NbTi2C2N [P3m1] by r2SCAN -> mean atomic volume 10 A^3/atom